Relaxed structures from a DFT study of Ta on Si's site at the Si core of the basal 90° Shockley partial in SiC (P63mc)

They can include metastable forms and reference structures, such as a clean host or a free molecule. Learned potentials proposed many of the starting structures, and made any amorphous part.

The defect in the dipole's cell (C448Si447Ta, net moment 1 μB), relaxed in r2SCAN:
896
Lattice="19.5304 -20.1947 -1.4829 17.7455 20.1947 1.5496 0 0 12.3107" pbc="T T T"
C 7.014 -2.98 -0.084
C 28.066 -2.62 -0.082
Si 5.338 -2.254 -0.104
C 19.114 -17.968 -0.035
Si 20.91 -17.344 -0.035
C 15.699 -15.414 -0.014
C 20.988 -15.45 -0.011
Si 17.47 -14.796 -0.008
Si 22.78 -14.826 -0.004
C 17.502 -12.904 0.013
C 22.816 -12.921 0.022
Si 15.737 -12.276 0.015
Si 21.042 -12.286 0.021
Si 26.389 -12.313 0.046
C 10.428 -10.417 0.023
C 15.735 -10.397 0.033
C 21.05 -10.391 0.04
Si 13.961 -9.78 0.033
Si 19.27 -9.76 0.041
Si 24.616 -9.748 0.05
C 8.647 -7.953 0.005
Si 10.419 -7.358 0.037
C 31.818 -5.315 0.028
Si 6.936 -4.854 -0.033
Si 28.155 -4.58 0.022
C 33.77 -2.811 -0.013
Si 32.015 -2.139 -0.027
C 26.398 -10.394 0.053
C 13.938 -7.901 0.051
C 19.245 -7.865 0.06
C 24.609 -7.832 0.065
C 29.971 -7.816 0.056
Si 15.692 -7.259 0.06
Si 21.016 -7.232 0.066
Si 26.391 -7.179 0.066
C 10.411 -5.509 0.062
C 15.64 -5.376 0.085
C 20.959 -5.341 0.087
C 26.367 -5.259 0.08
Si 12.137 -4.82 0.085
Si 17.386 -4.728 0.09
Si 22.726 -4.695 0.093
C 12.083 -2.934 0.132
C 17.271 -2.836 0.114
C 22.604 -2.801 0.12
Si 15.477 -2.219 0.124
Si 20.78 -2.187 0.116
Si 26.153 -2.074 0.104
C 20.566 -0.304 0.134
Si 18.762 0.323 0.126
Si 10.32 -2.408 0.156
C 15.251 -0.334 0.151
Si 13.425 0.279 0.198
Si 24.027 0.367 0.177
C 25.806 -0.226 0.264
C 9.897 -0.574 0.452
C 8.311 -0.558 1.101
C 29.736 -0.07 1.276
C 4.443 -2.876 1.447
Si 7.892 -2.392 1.442
C 2.939 -0.318 1.411
Si 4.765 0.293 1.364
Si 31.488 0.432 1.425
C 4.943 2.185 1.429
Si 6.781 2.769 1.438
Si 18.256 -17.329 1.508
C 23.66 -15.47 1.531
C 18.334 -15.439 1.527
Si 14.834 -14.777 1.528
Si 20.115 -14.811 1.532
C 14.856 -12.895 1.55
Si 7.767 -7.352 1.538
C 7.78 -5.496 1.521
C 31.128 -2.772 1.542
Si 2.721 -2.213 1.451
Si 34.692 -2.182 1.528
C 34.901 -0.288 1.492
Si 36.7 0.336 1.501
C 31.616 2.304 1.498
Si 33.382 2.898 1.513
Si 28.162 3.015 1.521
C 6.822 4.678 1.494
C 28.178 4.866 1.542
Si 29.947 5.449 1.539
Si 10.428 10.443 1.547
C 15.802 12.31 1.532
C 21.101 12.282 1.534
Si 17.587 12.931 1.528
Si 22.872 12.886 1.535
Si 12.244 12.976 1.53
C 17.649 14.824 1.506
C 22.91 14.762 1.511
Si 14.11 15.488 1.504
Si 19.44 15.452 1.501
C 19.564 17.349 1.469
Si 17.824 17.996 1.469
C 20.152 -12.912 1.555
C 25.489 -12.944 1.577
Si 13.09 -12.273 1.551
Si 18.384 -12.282 1.556
Si 23.712 -12.295 1.567
C 13.087 -10.407 1.568
C 18.387 -10.394 1.576
C 23.722 -10.391 1.583
Si 11.312 -9.808 1.565
Si 16.611 -9.765 1.576
Si 21.939 -9.756 1.583
Si 27.29 -9.744 1.595
C 11.3 -7.946 1.577
C 16.584 -7.876 1.596
C 21.921 -7.853 1.601
C 27.293 -7.813 1.603
Si 13.051 -7.299 1.592
Si 18.347 -7.244 1.602
Si 23.698 -7.213 1.607
Si 29.077 -7.16 1.594
C 13.016 -5.425 1.619
C 18.288 -5.356 1.625
C 23.652 -5.314 1.627
C 29.085 -5.197 1.587
Si 9.542 -4.918 1.602
Si 14.748 -4.753 1.629
Si 20.045 -4.715 1.63
Si 30.947 -4.658 1.569
Si 25.429 -4.65 1.632
Ta 29.169 -2.015 1.556
C 10.51 2.086 1.648
C 15.935 2.202 1.649
C 21.245 2.228 1.642
C 26.43 2.379 1.626
Si 12.303 2.77 1.647
Si 17.698 2.837 1.638
Si 22.984 2.874 1.638
C 12.237 4.674 1.604
C 17.613 4.726 1.61
C 22.92 4.759 1.607
Si 8.628 5.289 1.561
Si 14.02 5.333 1.603
Si 19.378 5.364 1.605
Si 24.663 5.427 1.593
C 8.637 7.222 1.556
C 13.991 7.241 1.579
C 19.339 7.257 1.582
C 24.642 7.298 1.576
C 29.953 7.319 1.559
Si 12.204 7.867 1.57
Si 17.558 7.879 1.578
Si 22.869 7.892 1.577
Si 28.179 7.919 1.562
C 12.206 9.782 1.552
C 17.551 9.771 1.557
C 22.856 9.764 1.562
Si 15.777 10.408 1.552
Si 21.089 10.395 1.555
Si 26.396 10.378 1.565
C 9.558 -3.088 1.666
C 14.648 -2.86 1.661
C 19.924 -2.822 1.653
C 25.328 -2.75 1.668
Si 12.865 -2.26 1.681
Si 18.118 -2.202 1.654
Si 23.467 -2.159 1.665
C 17.913 -0.316 1.668
C 23.209 -0.281 1.711
Si 16.102 0.309 1.681
Si 21.41 0.337 1.677
C 12.575 -0.377 1.764
Si 26.632 0.522 1.821
Si 10.705 0.186 1.892
Si 7.495 0.207 2.747
Si 28.865 0.52 2.805
C 5.625 -0.36 2.875
C 19.113 -17.968 3.045
Si 20.909 -17.344 3.043
Si 6.936 -4.854 3.045
C 7.014 -2.98 2.994
Si 5.338 -2.254 2.974
C 32.273 -0.253 2.987
Si 2.083 0.322 2.959
Si 34.064 0.355 3.029
C 7.688 2.106 2.967
C 2.248 2.214 2.982
C 29.001 2.384 3.041
Si 4.061 2.827 2.976
Si 30.768 2.939 3.045
Si 5.933 5.334 3.034
C 14.981 14.843 3.048
C 20.293 14.806 3.045
Si 22.074 15.421 3.041
Si 16.786 15.466 3.042
C 16.912 17.363 3.016
C 20.988 -15.45 3.067
C 15.692 -15.424 3.063
Si 17.465 -14.801 3.069
Si 22.779 -14.826 3.074
C 17.5 -12.908 3.091
C 22.815 -12.921 3.101
Si 15.736 -12.277 3.092
Si 21.042 -12.287 3.099
Si 26.389 -12.313 3.124
C 10.428 -10.417 3.101
C 15.734 -10.398 3.111
C 21.05 -10.392 3.118
C 26.397 -10.395 3.13
Si 13.961 -9.78 3.111
Si 19.27 -9.761 3.119
Si 24.614 -9.751 3.127
C 8.647 -7.953 3.083
C 13.938 -7.902 3.129
C 19.245 -7.865 3.138
C 24.606 -7.837 3.143
C 29.972 -7.818 3.132
Si 10.419 -7.358 3.115
Si 15.692 -7.26 3.138
Si 21.016 -7.232 3.144
Si 26.386 -7.186 3.147
C 10.411 -5.509 3.139
C 31.82 -5.317 3.112
C 33.776 -2.811 3.086
Si 32.023 -2.141 3.076
C 34.22 2.245 3.05
Si 9.546 2.693 3.139
C 9.529 4.628 3.119
C 14.934 4.711 3.148
C 20.274 4.737 3.148
C 25.546 4.826 3.131
C 30.811 4.813 3.073
Si 11.321 5.298 3.133
Si 16.708 5.354 3.143
Si 22.03 5.379 3.142
Si 27.3 5.463 3.09
C 11.31 7.223 3.111
C 16.67 7.252 3.12
C 21.995 7.266 3.12
C 27.294 7.324 3.099
Si 9.531 7.868 3.095
Si 14.884 7.874 3.115
Si 20.219 7.882 3.117
Si 25.519 7.91 3.111
C 9.536 9.792 3.085
C 14.882 9.774 3.094
C 20.207 9.766 3.098
C 25.51 9.771 3.105
Si 13.106 10.418 3.088
Si 18.439 10.403 3.092
Si 23.738 10.384 3.098
C 13.128 12.331 3.072
C 18.459 12.299 3.071
C 23.739 12.257 3.079
Si 14.923 12.946 3.067
Si 20.236 12.917 3.068
C 15.64 -5.376 3.163
C 20.959 -5.341 3.165
C 26.357 -5.274 3.163
Si 12.137 -4.82 3.162
Si 17.386 -4.728 3.168
Si 22.726 -4.695 3.173
Si 28.141 -4.599 3.156
C 12.083 -2.934 3.21
C 17.271 -2.836 3.191
C 22.605 -2.802 3.202
C 28.046 -2.674 3.221
Si 10.32 -2.408 3.234
Si 15.477 -2.219 3.202
Si 20.781 -2.188 3.195
Si 26.173 -2.087 3.237
C 15.251 -0.334 3.229
C 20.568 -0.305 3.212
Si 18.764 0.322 3.204
C 13.244 2.171 3.199
C 18.602 2.215 3.181
C 23.865 2.257 3.182
Si 15.017 2.819 3.183
Si 20.354 2.85 3.176
Si 25.571 2.961 3.165
C 25.852 -0.221 3.35
Si 13.425 0.279 3.275
Si 24.049 0.367 3.258
C 9.897 -0.574 3.53
C 8.311 -0.558 4.178
C 29.654 -0.209 4.389
Si 4.765 0.293 4.442
C 4.443 -2.876 4.525
Si 7.892 -2.392 4.519
Si 2.721 -2.214 4.529
C 2.939 -0.318 4.489
Si 31.433 0.384 4.512
C 4.943 2.184 4.507
Si 6.781 2.769 4.516
C 19.565 17.349 4.548
C 18.019 19.893 4.523
Si 18.251 -17.332 4.585
C 23.66 -15.47 4.609
C 18.331 -15.441 4.605
Si 14.834 -14.778 4.606
Si 20.113 -14.812 4.609
C 14.857 -12.895 4.627
C 20.151 -12.913 4.633
Si 13.091 -12.273 4.628
Si 18.383 -12.283 4.634
Si 23.712 -12.295 4.646
C 13.087 -10.407 4.645
Si 11.312 -9.808 4.643
Si 7.767 -7.352 4.615
C 7.78 -5.496 4.598
Si 30.927 -4.663 4.646
C 31.006 -2.762 4.611
Si 34.694 -2.183 4.614
Si 29.202 -2.06 4.622
C 34.899 -0.289 4.574
Si 36.698 0.335 4.582
C 31.592 2.273 4.576
Si 33.366 2.883 4.59
Si 28.163 3.017 4.6
C 6.822 4.678 4.572
C 28.178 4.866 4.618
Si 8.628 5.289 4.639
Si 29.947 5.449 4.617
C 8.636 7.222 4.633
C 29.953 7.318 4.637
Si 12.204 7.866 4.648
Si 28.179 7.919 4.64
C 12.206 9.781 4.63
C 17.551 9.771 4.635
C 22.856 9.764 4.639
Si 10.429 10.442 4.622
Si 15.777 10.408 4.629
Si 21.089 10.395 4.633
Si 26.396 10.378 4.642
C 15.801 12.31 4.609
C 21.101 12.282 4.612
Si 17.587 12.931 4.606
Si 22.872 12.886 4.612
Si 12.245 12.975 4.609
C 17.649 14.824 4.585
C 22.91 14.762 4.589
Si 14.111 15.487 4.586
Si 19.44 15.452 4.579
Si 17.824 17.997 4.55
C 25.489 -12.944 4.655
C 18.386 -10.395 4.653
C 23.723 -10.391 4.662
Si 16.611 -9.766 4.654
Si 21.939 -9.756 4.661
Si 27.289 -9.747 4.674
C 11.3 -7.946 4.654
C 16.584 -7.876 4.674
C 21.921 -7.853 4.68
C 27.293 -7.82 4.681
Si 13.051 -7.299 4.67
Si 18.347 -7.244 4.68
Si 23.698 -7.213 4.685
Si 29.079 -7.175 4.675
C 13.016 -5.425 4.697
C 18.288 -5.356 4.702
C 23.651 -5.315 4.707
C 29.092 -5.248 4.67
Si 9.542 -4.918 4.679
Si 14.748 -4.753 4.706
Si 20.045 -4.715 4.708
Si 25.426 -4.649 4.714
C 9.559 -3.088 4.744
C 14.647 -2.86 4.738
C 19.923 -2.822 4.731
Si 18.117 -2.202 4.731
C 17.913 -0.317 4.744
C 10.51 2.086 4.726
C 15.935 2.202 4.726
C 21.246 2.229 4.719
C 26.429 2.386 4.709
Si 12.303 2.77 4.725
Si 17.698 2.837 4.715
Si 22.986 2.874 4.716
C 12.237 4.674 4.682
C 17.613 4.726 4.687
C 22.92 4.758 4.684
Si 14.02 5.333 4.68
Si 19.378 5.364 4.682
Si 24.664 5.427 4.669
C 13.991 7.241 4.656
C 19.338 7.257 4.659
C 24.642 7.297 4.653
Si 17.558 7.879 4.655
Si 22.869 7.892 4.655
C 25.308 -2.751 4.762
Si 12.865 -2.26 4.758
Si 23.462 -2.159 4.75
C 12.575 -0.377 4.841
C 23.216 -0.28 4.786
Si 16.101 0.309 4.758
Si 21.414 0.338 4.752
Si 26.63 0.539 4.938
Si 10.705 0.186 4.969
Si 7.496 0.207 5.825
Si 28.84 0.544 5.882
C 5.625 -0.36 5.952
Si 2.083 0.322 6.037
C 7.688 2.106 6.045
C 19.11 -17.969 6.121
Si 20.907 -17.345 6.12
C 20.987 -15.451 6.144
C 15.691 -15.425 6.141
Si 17.464 -14.802 6.147
Si 6.937 -4.854 6.122
C 7.015 -2.98 6.071
Si 5.338 -2.254 6.052
Si 31.977 -2.149 6.14
C 32.253 -0.264 6.065
Si 34.049 0.35 6.106
C 2.248 2.214 6.06
C 34.211 2.24 6.127
C 29.01 2.392 6.116
Si 4.061 2.827 6.054
Si 30.769 2.941 6.122
C 30.813 4.815 6.15
Si 5.933 5.333 6.112
C 18.459 12.299 6.148
Si 14.923 12.944 6.146
Si 20.236 12.917 6.146
C 14.982 14.84 6.128
C 20.293 14.806 6.123
Si 22.074 15.421 6.119
Si 16.786 15.465 6.121
C 16.914 17.363 6.098
Si 22.779 -14.827 6.152
C 17.499 -12.908 6.168
C 22.815 -12.921 6.178
Si 15.736 -12.277 6.169
Si 21.041 -12.287 6.176
Si 26.389 -12.314 6.202
C 10.428 -10.417 6.178
C 15.734 -10.398 6.188
C 21.05 -10.392 6.196
C 26.398 -10.396 6.209
Si 13.961 -9.78 6.188
Si 19.269 -9.761 6.196
Si 24.617 -9.748 6.205
C 8.647 -7.953 6.16
C 13.938 -7.901 6.207
C 19.245 -7.865 6.216
C 24.611 -7.831 6.22
C 29.974 -7.827 6.212
Si 10.419 -7.358 6.193
Si 15.692 -7.26 6.216
Si 21.016 -7.232 6.222
Si 26.395 -7.178 6.223
C 10.411 -5.509 6.217
C 15.639 -5.376 6.24
C 20.958 -5.341 6.243
C 26.377 -5.256 6.238
C 31.815 -5.317 6.188
Si 12.137 -4.82 6.24
Si 17.385 -4.728 6.245
Si 28.176 -4.579 6.203
C 33.746 -2.811 6.152
C 28.168 -2.606 6.186
Si 9.546 2.693 6.217
Si 25.569 2.966 6.246
C 9.529 4.628 6.196
C 14.934 4.711 6.225
C 20.274 4.737 6.225
C 25.545 4.829 6.21
Si 11.321 5.298 6.211
Si 16.708 5.354 6.221
Si 22.029 5.38 6.219
Si 27.3 5.464 6.167
C 11.311 7.222 6.189
C 16.671 7.252 6.197
C 21.995 7.266 6.197
C 27.294 7.324 6.177
Si 9.531 7.867 6.173
Si 14.885 7.873 6.192
Si 20.219 7.882 6.195
Si 25.519 7.91 6.188
C 9.537 9.791 6.162
C 14.882 9.773 6.172
C 20.207 9.766 6.175
C 25.51 9.771 6.182
Si 13.105 10.417 6.166
Si 18.439 10.403 6.17
Si 23.738 10.384 6.175
C 13.128 12.329 6.151
C 23.739 12.257 6.156
Si 22.725 -4.694 6.251
C 12.083 -2.934 6.287
C 17.269 -2.836 6.268
C 22.6 -2.801 6.281
Si 10.32 -2.408 6.311
Si 15.476 -2.219 6.279
Si 20.778 -2.188 6.273
Si 26.21 -2.075 6.289
C 15.25 -0.334 6.306
C 20.568 -0.304 6.287
Si 18.763 0.323 6.28
Si 24.043 0.368 6.34
C 13.243 2.171 6.276
C 18.601 2.215 6.258
C 23.864 2.258 6.262
Si 15.017 2.819 6.26
Si 20.354 2.85 6.253
C 25.84 -0.22 6.438
Si 13.425 0.279 6.353
C 9.897 -0.574 6.607
C 8.311 -0.558 7.256
C 29.624 -0.192 7.467
Si 4.766 0.293 7.519
C 4.444 -2.877 7.603
Si 7.892 -2.392 7.597
Si 2.723 -2.214 7.606
C 2.941 -0.318 7.566
C 34.892 -0.291 7.648
Si 31.416 0.387 7.586
C 4.944 2.184 7.584
Si 6.782 2.769 7.593
C 6.823 4.678 7.649
C 19.565 17.348 7.627
Si 17.824 17.996 7.629
C 18.019 19.892 7.602
Si 18.251 -17.332 7.662
C 23.66 -15.471 7.686
C 18.331 -15.441 7.682
Si 14.834 -14.777 7.684
Si 20.113 -14.812 7.687
C 14.857 -12.894 7.705
C 20.151 -12.913 7.71
C 25.489 -12.944 7.733
Si 13.091 -12.273 7.706
Si 18.383 -12.283 7.711
Si 23.713 -12.295 7.723
C 13.087 -10.407 7.723
C 18.386 -10.395 7.731
C 23.724 -10.389 7.739
Si 11.312 -9.808 7.721
Si 16.611 -9.765 7.731
Si 21.94 -9.755 7.739
C 11.3 -7.946 7.732
Si 7.767 -7.352 7.693
Si 13.051 -7.299 7.748
Si 29.079 -7.171 7.749
C 7.78 -5.496 7.676
C 29.092 -5.236 7.74
Si 30.925 -4.658 7.724
C 31.003 -2.757 7.692
Si 34.679 -2.184 7.684
Si 29.21 -2.046 7.667
Si 36.694 0.334 7.657
C 31.59 2.275 7.655
Si 33.364 2.882 7.668
Si 28.166 3.018 7.677
C 28.178 4.867 7.694
Si 8.628 5.289 7.717
Si 24.662 5.428 7.747
Si 29.948 5.449 7.694
C 8.637 7.221 7.711
C 13.992 7.24 7.734
C 19.339 7.257 7.737
C 24.642 7.299 7.731
C 29.953 7.319 7.714
Si 12.204 7.865 7.726
Si 17.558 7.879 7.733
Si 22.868 7.892 7.732
Si 28.179 7.92 7.717
C 12.207 9.779 7.708
C 17.551 9.771 7.712
C 22.856 9.765 7.717
Si 10.43 10.438 7.702
Si 15.777 10.407 7.707
Si 21.089 10.395 7.711
Si 26.396 10.378 7.72
C 15.802 12.31 7.688
C 21.101 12.282 7.689
Si 17.587 12.931 7.684
Si 22.872 12.886 7.69
Si 12.243 12.974 7.688
C 17.65 14.823 7.663
C 22.911 14.762 7.666
Si 14.104 15.486 7.662
Si 19.441 15.451 7.657
Si 27.29 -9.746 7.751
C 16.584 -7.876 7.751
C 21.923 -7.851 7.757
C 27.294 -7.817 7.758
Si 18.346 -7.244 7.758
Si 23.701 -7.21 7.762
C 13.016 -5.425 7.774
C 18.287 -5.357 7.78
C 23.657 -5.311 7.782
Si 9.542 -4.918 7.757
Si 14.748 -4.753 7.784
Si 20.043 -4.715 7.785
Si 25.436 -4.645 7.786
C 9.559 -3.088 7.821
C 14.648 -2.86 7.816
C 19.919 -2.822 7.807
C 25.338 -2.747 7.821
Si 12.865 -2.26 7.836
Si 18.115 -2.202 7.808
Si 23.471 -2.157 7.819
C 17.912 -0.316 7.821
Si 16.101 0.309 7.835
Si 21.409 0.337 7.829
C 10.51 2.086 7.804
C 15.935 2.202 7.804
C 21.245 2.229 7.796
C 26.43 2.386 7.787
Si 12.303 2.77 7.802
Si 17.698 2.837 7.793
Si 22.984 2.875 7.794
C 12.237 4.673 7.759
C 17.613 4.726 7.765
C 22.919 4.759 7.762
Si 14.02 5.332 7.758
Si 19.378 5.364 7.76
C 12.575 -0.377 7.919
C 23.207 -0.28 7.863
Si 10.705 0.186 8.047
Si 26.618 0.539 8.026
Si 7.496 0.207 8.903
C 5.625 -0.36 9.03
Si 28.825 0.551 8.973
C 7.015 -2.98 9.149
Si 5.339 -2.254 9.129
C 32.245 -0.26 9.139
Si 2.083 0.322 9.113
C 7.688 2.106 9.123
C 2.248 2.214 9.136
Si 4.061 2.827 9.131
C 19.113 -17.968 9.197
Si 20.909 -17.344 9.197
C 20.988 -15.45 9.222
C 15.692 -15.423 9.219
Si 17.466 -14.8 9.225
Si 22.779 -14.826 9.229
C 17.5 -12.907 9.246
Si 15.736 -12.276 9.247
C 8.647 -7.953 9.238
Si 6.937 -4.854 9.2
C 33.744 -2.809 9.229
C 28.166 -2.597 9.232
Si 31.976 -2.145 9.214
Si 34.046 0.351 9.18
C 34.211 2.241 9.204
C 29.009 2.398 9.196
Si 30.768 2.943 9.201
C 30.813 4.816 9.228
Si 5.933 5.333 9.19
Si 27.299 5.466 9.243
C 9.536 9.79 9.241
C 14.882 9.773 9.249
Si 13.105 10.417 9.244
Si 18.439 10.403 9.248
C 13.128 12.33 9.229
C 18.459 12.298 9.226
C 23.739 12.258 9.234
Si 14.922 12.945 9.223
Si 20.236 12.917 9.224
C 14.98 14.841 9.204
C 20.293 14.806 9.2
Si 22.074 15.421 9.196
Si 16.784 15.465 9.198
C 16.904 17.363 9.172
C 22.816 -12.921 9.256
Si 21.042 -12.286 9.253
Si 26.389 -12.313 9.279
C 10.427 -10.417 9.256
C 15.734 -10.397 9.266
C 21.05 -10.391 9.273
C 26.398 -10.395 9.286
Si 13.961 -9.78 9.266
Si 19.27 -9.76 9.273
Si 24.617 -9.747 9.283
C 13.938 -7.901 9.284
C 19.245 -7.865 9.293
C 24.612 -7.83 9.298
C 29.973 -7.824 9.288
Si 10.419 -7.358 9.27
Si 15.692 -7.26 9.293
Si 21.016 -7.232 9.299
Si 26.395 -7.176 9.3
C 10.411 -5.509 9.295
C 15.639 -5.376 9.318
C 20.958 -5.341 9.319
C 26.378 -5.253 9.314
C 31.814 -5.314 9.266
Si 12.137 -4.82 9.317
Si 17.385 -4.728 9.323
Si 22.725 -4.694 9.325
Si 28.176 -4.572 9.273
C 17.27 -2.836 9.347
C 22.598 -2.801 9.348
Si 20.777 -2.188 9.346
C 18.6 2.215 9.335
C 23.862 2.259 9.338
Si 9.546 2.693 9.294
Si 15.017 2.819 9.338
Si 20.352 2.851 9.331
Si 25.567 2.966 9.323
C 9.529 4.628 9.274
C 14.934 4.711 9.303
C 20.273 4.737 9.303
C 25.544 4.829 9.287
Si 11.321 5.298 9.289
Si 16.709 5.353 9.299
Si 22.029 5.38 9.297
C 11.311 7.222 9.266
C 16.671 7.252 9.275
C 21.995 7.266 9.275
C 27.293 7.326 9.253
Si 9.531 7.867 9.251
Si 14.885 7.873 9.27
Si 20.219 7.882 9.272
Si 25.518 7.911 9.266
C 20.208 9.766 9.253
C 25.51 9.771 9.26
Si 23.737 10.384 9.253
C 12.083 -2.934 9.365
Si 10.32 -2.408 9.389
Si 15.476 -2.219 9.357
Si 26.205 -2.072 9.36
C 15.251 -0.333 9.384
C 20.564 -0.304 9.364
Si 13.425 0.279 9.431
Si 18.761 0.323 9.358
Si 24.031 0.367 9.416
C 13.243 2.171 9.354
C 25.819 -0.223 9.513
C 9.898 -0.574 9.685
C 8.311 -0.558 10.334
C 29.628 -0.186 10.547
C 2.939 -0.318 10.644
Si 4.766 0.293 10.597
Si 18.256 -17.329 10.739
C 4.443 -2.876 10.68
Si 7.892 -2.392 10.675
Si 2.721 -2.214 10.683
Si 29.21 -2.035 10.717
C 34.9 -0.289 10.718
Si 36.699 0.335 10.731
Si 31.424 0.39 10.668
C 4.943 2.184 10.662
C 31.592 2.277 10.733
Si 6.781 2.769 10.671
Si 33.367 2.884 10.746
C 6.822 4.678 10.727
C 17.649 14.823 10.739
C 22.911 14.762 10.744
Si 14.104 15.487 10.739
Si 19.441 15.451 10.734
C 19.565 17.348 10.701
Si 17.824 17.996 10.702
C 18.02 19.892 10.675
C 23.661 -15.47 10.764
C 18.334 -15.438 10.76
Si 14.836 -14.773 10.761
Si 20.115 -14.811 10.764
C 14.858 -12.892 10.783
C 20.152 -12.912 10.788
C 25.489 -12.944 10.811
Si 13.091 -12.272 10.784
Si 18.384 -12.282 10.788
Si 23.713 -12.295 10.8
C 13.086 -10.406 10.801
C 18.387 -10.394 10.808
C 23.723 -10.389 10.816
Si 11.311 -9.808 10.798
Si 16.611 -9.765 10.809
Si 21.939 -9.756 10.816
Si 27.29 -9.745 10.828
C 11.3 -7.946 10.81
C 16.584 -7.876 10.829
C 21.922 -7.853 10.834
C 27.293 -7.816 10.836
Si 7.767 -7.352 10.771
Si 13.051 -7.299 10.825
Si 18.347 -7.244 10.835
Si 23.699 -7.212 10.839
Si 29.078 -7.169 10.824
C 7.78 -5.496 10.754
C 29.091 -5.234 10.812
Si 9.542 -4.918 10.835
Si 30.925 -4.656 10.802
C 31.003 -2.752 10.775
Si 34.692 -2.183 10.755
Si 28.162 3.028 10.752
C 12.237 4.674 10.837
C 17.613 4.726 10.843
C 22.919 4.76 10.839
C 28.177 4.874 10.771
Si 8.628 5.289 10.794
Si 14.02 5.332 10.836
Si 19.378 5.364 10.838
Si 24.663 5.428 10.826
Si 29.948 5.452 10.771
C 8.636 7.221 10.789
C 13.991 7.241 10.812
C 19.339 7.257 10.815
C 24.642 7.298 10.809
C 29.954 7.321 10.791
Si 12.204 7.866 10.803
Si 17.558 7.879 10.811
Si 22.869 7.892 10.81
Si 28.178 7.919 10.795
C 12.206 9.78 10.785
C 17.551 9.771 10.79
C 22.856 9.764 10.795
Si 10.429 10.44 10.779
Si 15.777 10.407 10.785
Si 21.089 10.395 10.788
Si 26.396 10.378 10.798
C 15.802 12.31 10.765
C 21.101 12.282 10.767
Si 17.587 12.931 10.761
Si 22.872 12.886 10.768
Si 12.243 12.977 10.765
C 13.016 -5.425 10.852
C 18.288 -5.356 10.857
C 23.652 -5.314 10.858
Si 14.748 -4.753 10.862
Si 20.045 -4.714 10.863
Si 25.427 -4.647 10.859
C 9.559 -3.088 10.899
C 14.648 -2.86 10.894
C 19.923 -2.822 10.885
C 25.305 -2.752 10.88
Si 12.865 -2.26 10.914
Si 18.117 -2.202 10.886
Si 23.456 -2.157 10.889
C 17.913 -0.316 10.9
C 23.196 -0.28 10.939
Si 16.101 0.309 10.914
Si 21.404 0.338 10.906
C 10.51 2.086 10.881
C 15.935 2.202 10.882
C 21.243 2.229 10.874
C 26.43 2.386 10.862
Si 12.303 2.77 10.88
Si 17.698 2.837 10.871
Si 22.982 2.875 10.871
C 12.575 -0.377 10.997
Si 10.705 0.186 11.125
Si 26.618 0.533 11.087
Si 7.495 0.207 11.98
Si 28.842 0.579 12.046
C 5.625 -0.36 12.108
C 32.279 -0.257 12.21
Si 2.083 0.322 12.191
C 7.688 2.106 12.201
C 2.248 2.214 12.214
Si 4.061 2.827 12.209
C 16.912 17.363 12.245
Si 34.066 0.354 12.254
C 34.22 2.244 12.281
C 29.01 2.42 12.267
Si 30.773 2.952 12.277
C 30.816 4.823 12.305
Si 5.933 5.334 12.267
Si 27.3 5.464 12.324
C 11.31 7.222 12.344
C 27.294 7.324 12.333
Si 9.531 7.868 12.329
Si 14.885 7.873 12.348
Si 25.519 7.91 12.344
C 9.536 9.792 12.318
C 14.882 9.773 12.327
C 20.207 9.766 12.331
C 25.51 9.771 12.338
Si 13.105 10.418 12.321
Si 18.439 10.403 12.325
Si 23.738 10.384 12.331
C 13.128 12.33 12.305
C 18.459 12.299 12.304
C 23.739 12.257 12.312
Si 14.923 12.945 12.3
Si 20.236 12.917 12.301
C 14.981 14.841 12.279
C 20.293 14.806 12.278
Si 22.074 15.421 12.274
Si 16.786 15.465 12.274
C 13.244 2.171 12.432
C 18.601 2.215 12.414
C 23.86 2.258 12.414
Si 9.546 2.693 12.372
Si 15.017 2.819 12.416
Si 20.353 2.85 12.409
Si 25.567 2.963 12.399
C 9.529 4.628 12.352
C 14.934 4.711 12.381
C 20.274 4.737 12.381
C 25.545 4.827 12.365
Si 11.321 5.298 12.366
Si 16.709 5.353 12.377
Si 22.029 5.38 12.375
C 16.671 7.252 12.353
C 21.995 7.266 12.353
Si 20.219 7.882 12.35
C 18.019 19.893 13.754
